Simulation summary

crystal & symmetry & method & crystallographic density Dx [g cm⁻³] & ΔE vs. competing phases [meV per atom] & atomization energy per atom [eV atom⁻¹] \\
\hline
Hf3Pt2CuInSn2 & P3m1 & r2SCAN & 11.93 & 17 & 5.60 \\